an O vacancy with added OH near the interface of SiO2 on Si0.75Ge0.25(001) strained to Si (distance from interface 1 into the Si0.75Ge0.25: 0.3 Å) was studied in r2SCAN (remark: one site in one model; shallow levels aren't counted; a lower structure may be missing), where its stable charge across the gap of Si0.75Ge0.25 equals 1 e.

Zirconium at the lanthanum position next to aluminum at the lanthanum position in hexagonal lanthanum oxide (charge 0, spin 1/2, about Cs symmetry, nucleus: La with 7 O at 2.37 to 2.78 Å, 6.43 Å from the atom with the most spin, mean of 2 alike) was studied in HSE06 (remark: this charge is never the stable one), where its net spin on the atom (in its Voronoi cell) equals 0.001 electrons and its net d spin on the atom (in its PAW sphere) equals 0.001 electrons.

The etch step (*Ge)2(*GeH)Si(OH) + HBr(g) → (*Ge)2SiBr(OH) + *GeH2 (HBr breaking the Si-Ge dimer bond) on Si0.5Ge0.5(100) with each Si–Ge dimer capped by OH at Si and H at Ge, alternating sides along the row (central Si with r(Si–O) = 1.66 Å and r(Si–Ge) = 2.39, 2.39, 2.46 Å before reaction, scissile bond 2.46 Å, A_cell = 1.22 nm²) was studied in r2SCAN+rVV10 (remark: one random arrangement of the alloy), where its length of the new Si-Br bond in the product equals 2.25 Å and its length of the new Ge-H bond in the product equals 1.53 Å.

Within r2SCAN on HSE06 geometries, iron at the magnesium position in B1 magnesium oxide (charge 0, spin 2, about C2h symmetry, nucleus: Mg with 6 O at 2.09 to 2.10 Å, 4.22 Å from the atom with the most spin, mean of 2 alike) (remark: the isotropic part lacks core polarization) is found to have an isotropic ²⁵Mg hyperfine coupling a of -0.50 MHz and an axial ²⁵Mg hyperfine coupling b (A∥ = a + 2b) of -0.11 MHz.

Within harmonic transition-state theory on optB88-vdW//rev-vdW-DF2, Ti(CH3)Cl3* + SiI3* → Ti(CH3)Cl2* + SiClI3* on Ti5Si3(0001) (Si/Ti termination) (remark: the same calculation in rev-vdW-DF2 missed its lab check on barriers; the program warned about an electronic state; an adsorbed state has a lower form, perhaps behind a barrier; a pose with a barely broken bond is lower; only an estimate, as no saddle converged) is found to have a log10 of the backward rate constant in s⁻¹ (300 °C, per site at unit coverages) of 10.5.

Within B2GP-PLYP-D3(BJ)//ωB97X-D3(BJ), the gas-phase dissociative ionization e⁻ + PMe2(SiMe3) → PMe2⁺ + SiMe3 + 2 e⁻ (remark: not checked against measurements) is found to have a thermochemical threshold energy at 0 K of 10.95 eV.

Vanadium at the zinc position in indium gallium zinc oxide (R3m) (ordered host, 1×10²⁰ defects per cm³ in charge state +3, excluding free-carrier scattering) was studied in PBEsol (partly with r2SCAN force constants) + T-matrix and Boltzmann transport (remark: the same calculation in r2SCAN missed its lab check on dopants that give free carriers; the real, disordered material conducts heat much less well), where its mean phonon-defect scattering rate from the mass change alone (1.5 THz) equals 0.029 ns⁻¹.

Within ωB97M-V/SMD//B3LYP-D4, the aqueous cleavage of the Si-N bond of Si(NHSiH3)2F-NHSiH3 (a cluster model of silicon nitride) by water (helped by H3PO4) (3 further explicit waters, etchant at 1 mol/L, associative path) (remark: this method missed its lab check) is found to have an electronic energy of the second transition state relative to the separated reactants (H transfer) of -33.2 kJ/mol and an electronic energy of the third transition state relative to the separated reactants (H transfer) of -32.6 kJ/mol.

Sb on Zn's site in zinc-blende ZnSe (F-43m) (charge +1) was studied in PBEsol (remark: from a small supercell, whose images affect the defect strongly), where its on-site force constant of Sb (in any direction) equals 7.6 eV/Å².

Tungsten at the hafnium position next to magnesium at the hafnium position in monoclinic hafnium oxide (P21/c) (charge +1, spin 1/2, about C1 symmetry, nucleus: O with 1 Mg at 2.16 Å and 2 Hf at 2.17 to 2.24 Å, with the most spin) was studied in HSE06 (remark: this charge is never the stable one), where its net p spin on the atom (in its PAW sphere) equals 0.692 electrons.

Within r2SCAN, an extra Sn atom in amorphous W39Si23N38 (relaxed from the largest voids, mean over sites) (remark: this method missed its lab check; a learned potential made the glass; other atoms move most in some hops; the glass settled further at some sites; single hops understate the barrier to diffusion) is found to have a barrier of the easiest single hop of 2.61 eV.

Within PBEsol on rescaled r2SCAN geometries, an additional H atom in a-Ru37Ta37N26 (mean of the supercells, without zero-point correction) (remark: not checked against measurements; a learned potential made the glass) is found to have a solution energy at the most stable site (per atom, from H2 gas) of -0.45 eV.